Simulation summary

selenium dioxide (P1) by optB88-vdW → formation energy -0.50 eV per atom; vs experimental value: SeO2 (P42/mbc): formation enthalpy = -230 kJ/mol, or -0.795 eV/atom (298 K)
MgSc2SiS6 (R-3) by GGA-PBEsol → hole mass (harmonic mean over directions) 0.392 m_e, shear modulus (Hill average) 32.77 GPa, Young's modulus (Hill average) 84.50 GPa, elastic constant C11 105.1 GPa, elastic constant C12 40.47 GPa
Au7Ag2 (P-31m) by HSE → density of states within about 0.2 eV of the Fermi level 0.213 states/eV per atom
Hf2FeCu (P4/mmm) by GGA-PBEsol → calculated band gap 0.00 eV
VNi7 (Fm-3m), +1% biaxial strain in the (001) plane by PET-OMat-S (machine-learned potential) → volume 11.0 Å³ per atom
Nb2PbO6 (C2/c) by GGA-PBEsol (remark: doubtful) → hole mass (harmonic mean over directions) 1.296 m_e
TiSiC2 (P6_3mc), +1.5% uniaxial strain along [11-20], other dimensions held by r²SCAN → mean distance to the nearest neighbour 1.935 Å, shortest distance from Ti to its first shell of neighbours 2.003 Å, longest distance from Ti to its first shell of neighbours 2.083 Å
chalcopyrite copper gallium diselenide, +2.4% shear strain between [110] and [001] by r²SCAN → calculated band gap 0.54 eV; vs experimental value: unstrained CuGaSe2 (chalcopyrite, I-42d): band gap = 1.63 eV (298 K, one of two listed values)
PNO2F6 (C2/m), at 0.5 GPa by LDA (remark: doubtful) → hole mass (harmonic mean over directions) 5.438 m_e
Sc5Rh4Cu (P4/mmm) by GGA-PBEsol → volume 16.3 Å³ per atom
Pb3SnNb2O9 (P4/mmm), at 1.5 GPa by SCAN → density of states within about 0.4 eV of the Fermi level 0.293 states/eV per atom
InAlBAs3 (P3m1), P3m1 order with 33% unlike pairs by PET-MAD-S 1.6 (machine-learned potential) → volume 21.4 Å³ per atom
Ag2HfCl6 (R-3) by r2SCAN+D3(BJ) → electron effective mass 1.39 electron masses
Sr2MnNbO6 (Fm-3m) by LAK (remark: doubtful: it includes the strain energy of another functional's geometry) → formation energy -3.04 eV per atom
C2H8AtN (C2/m) by HSE06+D3 → volume 11.8 Å³ per atom
Re3Fe7Ni2Pd2 (P4mm) by HSE → density of states within about 0.4 eV of the Fermi level 0.441 states/eV per atom, spin polarisation near the Fermi level -40.53 %, largest spin moment on one atom 3.325 μB
Hg4ZnSe2Te3 (R3m) by LDA → formation energy -0.14 eV per atom
HfZrV2Se2Te6 (Pm) by HSE → calculated band gap 0.00 eV
Zr6N (P-31m), -1% uniaxial strain along [11-20] by r²SCAN → density of states within about 0.2 eV of the Fermi level 0.781 states/eV per atom, energy relative to the unstrained cell 1.100 meV/atom, uniaxial stress, positive in tension -1.571 GPa
K2TiBr4I2 (C2/m), at 3 GPa by HSE → onset of strong absorption (10 per μm) 2.353 eV, reflectance at 589 nm 20.34 %, refractive index at 589 nm 2.643, extinction coefficient at 589 nm 0.025, refractive index at 193 nm 2.028, extinction coefficient at 193 nm 0.469
Al5Sb3Se3 (Pmm2), +1.6% uniaxial strain along [010] by HLE17 → electron effective mass 0.23 electron masses
Ag3Mn3VS8 (R-3m), on the lattice of Ag3Mn3VSe8 by GGA-PBEsol → density of states within about 0.4 eV of the Fermi level 0.412 states/eV per atom, spin polarisation near the Fermi level 79.68 %, elastic constant C11 71.79 GPa, elastic constant C12 24.49 GPa, elastic constant C13 23.17 GPa, elastic constant C33 49.30 GPa
YAu2Sn (Fm-3m) by BEEF-vdW (remark: doubtful: it includes the strain energy of another functional's geometry) → formation energy -0.63 eV per atom
Ag4SnBi (F-43m) by GGA-PBEsol → bulk modulus 87 GPa
C13H10N4O5 (C2), +1.5% biaxial strain in the (010) plane by r2SCAN+D3(BJ) → energy relative to the unstrained cell 0.410 meV/atom, mean in-plane stress, positive in tension 0.454 GPa
Au9In3Bi2Sb (R3), at 4 GPa by GGA-PBEsol → volume 21.3 Å³ per atom
La2Pd3ZnSb4 (P-4m2), on the lattice of La2Ni3ZnSb4 by GGA-PBEsol → mean distance to the nearest neighbour 2.691 Å, mean distance from the Pd site to its first shell of neighbours 2.568 Å
Mg4HgSe5 (I4/mmm) by PET-OMat-S (machine-learned potential) → lowest optical phonon at the zone centre (negative if imaginary) 28.76 cm⁻¹
Zr3MnAl3Si2 (P-62m) by r²SCAN → volume 16.6 Å³ per atom
Ag9Cu (C2/m), -1% uniaxial strain along [001] by r²SCAN → lattice constant a 20.43 Å, lattice constant b 2.864 Å, lattice constant c 5.773 Å, density 10.27 g/cm³, mean distance to the nearest neighbour 2.819 Å, shortest distance from Ag to its first shell of neighbours 2.778 Å
FeGaAl (I4mm) by GGA-PBEsol → elastic constant C44 152.3 GPa, Poisson's ratio (Hill average) 0.241, longitudinal speed of sound in a polycrystal 6.574 km/s, transverse speed of sound in a polycrystal 3.838 km/s, elastic Debye temperature 546.3 K
Cu2ZnSnS2Se2 (P1), P1 order with 67% unlike pairs by r²SCAN → energy relative to the C2 order -3.181 meV/atom